Simulation summary

intermetallic MgFeAg2 in Pmma, #51
functional: r²SCAN
remark: the magnetic order is undecided
magnetic moment: 0.71 μ_B/atom

strontium scandium oxide (SrSc2O2) in R-3m, #166
functional: r²SCAN
magnetic moment: 0.00 μ_B/atom

nickel indium antimonide (Ni2InSb3) in P21/m, #11
functional: r2SCAN+rVV10
magnetic moment: 0.00 μ_B/atom

gallium selenide (Ga6Se) in Pbcm, #57
functional: r²SCAN
magnetic moment: 0.00 μ_B/atom

NiSbSi2 in R-3m, #166
functional: r2SCAN+rVV10
magnetic moment: 0.00 μ_B/atom

barium nickel aluminum nitride (Ba2NiAlN3) in P-1, #2
functional: r²SCAN
magnetic moment: 0.00 μ_B/atom

MnScN2 in P4/mmm
functional: r²SCAN
magnetic moment: 0.00 μ_B/atom

FMg2Se4V in Pm, #6
functional: r2SCAN+rVV10
remark: the magnetic order is undecided
magnetic moment: 0.13 μ_B/atom

copper manganese oxide (Cu3MnO4) in C2/m, #12
functional: r2SCAN+U
remark: the magnetic order is undecided
magnetic moment: 0.00 μ_B/atom

CuFeRh2O5 in P-6m2
functional: r2SCAN+U+rVV10
remark: the magnetic order is undecided
magnetic moment: 0.00 μ_B/atom

barium chromium telluride (BaCr2Te4) in P2/c, #13
functional: r²SCAN
remark: the magnetic order is undecided
magnetic moment: 0.00 μ_B/atom

KSn4S8 in C2/m
functional: r2SCAN+rVV10
magnetic moment: 0.00 μ_B/atom

calcium zirconium arsenide (Ca3Zr4As3) in Im-3m, #229
functional: r²SCAN
remark: the magnetic order is undecided
magnetic moment: 0.00 μ_B/atom

K2Pb2O3 in I213
functional: r2SCAN+rVV10
magnetic moment: 0.00 μ_B/atom

CoNiB in Ima2
functional: r²SCAN
magnetic moment: 0.00 μ_B/atom

Ca5Ge6O28SiTeZr3 in P1, #1
functional: r²SCAN
magnetic moment: 0.00 μ_B/atom

Sm2Pt9Al14 in I4/mmm
functional: GGA-PBEsol
remark: 4f moments left out
magnetic moment: 0.00 μ_B/atom

intermetallic Mn4Fe5 in I4/mmm, #139
functional: r²SCAN
magnetic moment: 0.00 μ_B/atom

scandium zirconium nitride (Sc4ZrN2) in I4/mmm, #139
functional: r²SCAN
magnetic moment: 0.00 μ_B/atom

manganese iron cobalt silicide (Mn7FeCo16Si8) in Fm-3m, #225
functional: r²SCAN
magnetic moment: 1.28 μ_B/atom

nickel nitride (Ni9N) in P-31m, #162
functional: r²SCAN
magnetic moment: 0.00 μ_B/atom

Ge2O6V in C2/c, #15
functional: r2SCAN+U
magnetic moment: 0.11 μ_B/atom

palladium tin oxide (Pd3SnO5) in P1, #1
functional: r2SCAN+rVV10
magnetic moment: 0.00 μ_B/atom

intermetallic CoGaAl in R3m, #160
functional: r²SCAN
magnetic moment: 0.18 μ_B/atom